compound & space group & case & method & remark & result \\
\hline
Br loss from SiBr$_2$* to give SiBr* and Br* on the Si-terminated (10$\bar{1}$1) facet of hexagonal-phase MoSi$_2$ & - & - & harmonic transition-state theory on rev-vdW-DF2 & this method missed its lab check on barriers & log10(k$_1$/s⁻¹), forward step, T = 200 °C 11.0; log10(k$_1$/s⁻¹), forward step, T = 300 °C 11.2; log10(k$_1$/s⁻¹), forward step, T = 400 °C 11.4; base-10 logarithm of the reactive sticking coefficient at 300 °C 0.0 \\
beta-Ga$_2$O$_3$ & - & Va$_\text{O}$-H$_\text{i}$ pair, O site with 3 Ga ligands, mean bond length 1.91 Å, net spin moment 1 μB when the charge is +2 and 0 μB when it is +1, metastable geometry at charge +2 & HSE06 hybrid DFT & one charge is never the lowest (negative U); the pair isn't bound at some charges & offset ΔQ of the potential energy curve minima for charge states +2 and +1 2.47 amu^½ Å; largest atomic displacement between the +2 and +1 charge states 0.27 Å \\
the gas-phase reaction GaMe → Ga + Me & - & - & a collision-limit estimate on CCSD(T)//PBE0-D3(BJ) & not checked against measurements & log10 of the upper-bound first-order rate constant (s⁻¹) in the high-pressure limit at 200 °C -12.7; log10 of the upper-bound first-order rate constant (s⁻¹) in the high-pressure limit at 300 °C -7.7; log10 of the upper-bound first-order rate constant (s⁻¹) in the high-pressure limit at 400 °C -4.2 \\
NbC & #225 & cobalt diffusion by exchange with a vacancy, replacing carbon, with a carbon-site vacancy as its partner & r2SCAN meta-GGA & not checked against measurements; activation energies built on it missed their lab check & activation energy for migration in three dimensions 2.34 eV; E$_{saddle}$,max (solute hops) − E$_{min}$ (solute–vacancy pair) 1.25 eV \\
CH$_3$N(CH$_3$)CH$_2$CHN(CH$_3$)CH$_3$* dissociation to CH$_3$N(CH$_3$)CHCHN(CH$_3$)CH$_3$* + H* at the (0001) surface of cobalt & - & - & harmonic transition-state theory on rev-vdW-DF2 & this method missed its lab check on barriers & log10(k$_1$/s⁻¹), forward step, T = 200 °C 9.7; log10(k$_1$/s⁻¹), forward step, T = 300 °C 10.3; log10(k$_1$/s⁻¹), forward step, T = 400 °C 10.7; log10 k$_b$ (s⁻¹ per site, unit coverages) at 300 °C 6.7 \\
the gas-phase dissociation SiPhCl3 → SiPhCl2 + Cl & - & - & r2SCAN-D4//ωB97X-D3(BJ) & not checked against measurements & bond cleavage energy at 0 K 4.60 eV \\
InGaZnO$_4$ & #10 & W$_\text{In}$-O$_\text{i}$ pair, Ga and Zn ordered in rows, charge +1, on the In site with 6 O at 2.17 to 2.23 Å, atom: O with 1 W at 1.99 Å, 2 In at 2.08 Å and 4 O at 2.29 to 2.39 Å, part of the defect & r2SCAN ΔSCF & such values missed their lab check & O 1s binding energy minus its site-averaged value in the defect-free lattice -0.09 eV; O 1s initial-state CLS vs. site-averaged O in the defect-free host 0.22 eV; final-state contribution to the O 1s core-level shift relative to the average over O sites in the perfect crystal -0.31 eV \\
W & #229 & H$_\text{i}$ & r2SCAN meta-GGA & - & relaxation volume in a 216-site supercell 2.9 Å3; minimum interatomic distance between the defect atom and W 1.83 Å; QTAIM charge of the H defect atom -0.59 e \\
CH$_3$CCH$_2$* dissociation to CH$_3$CCH* + H* at the (110) surface of molybdenum & - & - & RPBE//rev-vdW-DF2 & no saddle, as the path falls straight to the products; the top lies below the separated reactants or products & barrier along the proposed path, relative to the adsorbed reactant -0.08 eV \\
amorphous Si$_3$N$_4$ surface with 4.3 NH$_2$ nm⁻² and 4.3 NH nm⁻² & - & reaction [CH3O3S]* + MoO2Cl2 → Cl* + [CH3O3S]MoO2Cl at a full inhibitor layer of methanesulfonic acid (bound by MeSO3H + NH2* → CH3SO3* + NH3; 3.4 per nm²), in-plane cell area 1.16 nm² & r2SCAN+rVV10 & not checked against measurements; from a constrained structure, not a true saddle; its edge-sharing tetrahedra may be unusually reactive; one patch of a glass that a learned potential made; the slab has a lower form & E$_{TS}$ − E(separated reactants) 1.63 eV; activation barrier from the adsorbed state 2.43 eV \\
pristine RuAl(110) & - & surface Ru atom (bonded to 6 Al and 4 Ru, and to 2 C of the adsorbate; 0.2 Å above the adsorbate-free surface's top heavy atom; one of 2 alike) beside reacted Mo(CO)6 (split into C5MoO5 (on Al and Ru) and CO (on Al and Ru)), coverage 1.00 × 10¹⁴ cm⁻² & r2SCAN on r2SCAN+rVV10 geometries & other products may be lower & ground-state q$_{Bader}$(Ru) -1.14 e; net Bader charge of the core-ionized ruthenium atom, core-hole charge included -1.08 e; highest minus lowest initial-state Ru 3d5/2 core-level shift (CLS) among like atoms 0.32 eV \\
low-density non-crystalline SiO$_2$ & - & one N2 molecule, site of lowest insertion energy in one supercell, nearest atom of the unperturbed glass 3.26 Å from its center, tightest contact N–O 3.17 Å & r2SCAN+rVV10 & not checked against measurements; the glass is a bond-switching model & gas insertion energy E$_{ins}$ (w.r.t. the free gas, negative for binding) -0.29 eV; change in zero-point energy on dissolution 0.02 eV \\
bare Cu(100) surface & - & ordered monolayer of the phosphonic acid C6H7O3P (R-PO(OH)2 → RPO3H* + ½ H2, R = phenyl) & r2SCAN+rVV10 on rev-vdW-DF2 geometries & not checked against measurements; a small difference, which magnifies errors; at one density or more, a proton has passed between the heads, so the equation gives their average form & reaction energy per additional molecule as coverage goes from 4.51 to 5.26 nm⁻² (negative if favourable) -0.7 eV \\
amorphous Al$_2$O$_3$ with 7.2 OH/nm² & - & reaction Hf(OiPr)4 → Hf(OiPr)3* + OiPr* (Hf(OiPr)4 = tetraisopropoxohafnium), in-plane cell area 2.22 nm² & optB88-vdW//r2SCAN+rVV10 & not checked against measurements; one patch of a glass that a learned potential made; other bonds change too; the slab has a lower form & adsorbed-product state energy with respect to the isolated reactants -2.92 eV \\
Ca-substituted wurtzite GaN, 6.25% on cation sites, with 2.08% of N sites vacant to compensate & - & stress-free, Ga$_{45}$Ca$_3$N$_{47}$ SQS supercell, one configuration & r2SCAN meta-GGA & not checked against measurements & k_t² 2.9 % \\
pristine (010) facet of Pnma NiSi (smallest lattice constant b) & - & C atom (in C3H5O; bonded to 3 H and C) of reacted EtCOOH (split into C3H5O (on Ni and Si) and OH (on Si)), coverage 0.89 × 10¹⁴ cm⁻² & RPBE ΔSCF on r2SCAN+rVV10 geometries & not checked against measurements; the thin slab distorts; the surface is metastable, as it has a lower form; other products may be lower & C 1s binding energy shift relative to C bonded to 3 H and C in gas-phase propionic acid, after adding the work function of the adsorbate-free surface -1.88 eV \\
the reaction Ru(tmm)(CO)3* → Ru(tmm)(CO)2* + CO* on Ru(10-15) & - & tmm: trimethylenemethane & optB88-vdW//rev-vdW-DF2 & the same calculation in rev-vdW-DF2 missed its lab check; an earlier saddle may be higher; it probably has a faster way to split; the saddle is mainly another motion than the bond's breaking & intrinsic activation energy of the surface step, from the adsorbed reactant 0.16 eV; E$_{TS}$ − E(gas-phase reactant) -4.43 eV \\
EtCp/Rh(111) & - & slab cell with a surface area of 1.01 nm² & rev-vdW-DF2 & not checked against measurements & E$_{form}$ per adsorbate (mean, 1.0 nm⁻², reference states CH$_4$(g), H$_2$(g)) 4.58 eV; E$_{form}$ per adsorbate (mean, 2.0 nm⁻², reference states CH$_4$(g), H$_2$(g)) 4.72 eV; E$_{form}$ per adsorbate (mean, 3.0 nm⁻², reference states CH$_4$(g), H$_2$(g)) 5.02 eV \\
adlayer of CoCp on Al/Co-terminated CoAl(110) & - & slab cell with a surface area of 1.6 nm² & rev-vdW-DF2 & - & work function Φ at 0.6 nm⁻² 4.56 eV; mean Bader charge per adsorbate at 0.6 per nm² -0.30 e; work function Φ at 2.5 nm⁻² 4.26 eV; mean Bader charge per adsorbate at 2.5 per nm² -0.44 e; work function Φ at 3.1 nm⁻² 4.29 eV; mean Bader charge per adsorbate at 3.1 per nm² -0.46 e \\
insertion reaction IrCl3 + SiH2 → Ir(SiH2Cl)Cl2 in the gas phase & - & - & ωB97X-D3(BJ) & - & Hirshfeld charge at the Ir center of the product 0.16 e; Hirshfeld charge at the Si center of the product 0.27 e \\
gaseous CoEt(CO)3 & - & name: tricarbonyl(ethyl)cobalt & ωB97X-D3(BJ) & - & net atomic charge of cobalt in the Hirshfeld scheme -0.03 e; Hirshfeld charge of the ethyl ligand 0.04 e; Hirshfeld q$_{min}$(CO ligand) -0.01 e; max. signed Hirshfeld charge on one CO ligand 0.02 e \\
gas-phase reaction MgCp(SiMe3) → MgCp + SiMe3 & - & - & a collision-limit estimate on ωB97M(2)//PBE0-D3(BJ) & not checked against measurements & log10 of the upper-bound first-order rate constant (s⁻¹) in the high-pressure limit at 200 °C -8.4; log10 of the upper-bound first-order rate constant (s⁻¹) in the high-pressure limit at 300 °C -3.8; log10 of the upper-bound first-order rate constant (s⁻¹) in the high-pressure limit at 400 °C -0.6 \\
hydroxylated monoclinic HfO2(001), with 7.6 bridging OH per nm² & - & etch step *Hf + *OH + HF(g) → *Hf-F + H2O(g) (HF turning OH into H2O), 1.06 nm² cell & r2SCAN+rVV10 & - & bond length of the newly formed Hf–F bond in the product state 2.18 Å \\
stack of monoclinic HfO2(010) between W(110) electrodes with 5.6 more O per nm² & - & - & HSE06 hybrid DFT & one small model of the interface & electrons gained by the electrode per interface area (QTAIM/Bader) -7.38 per nm² \\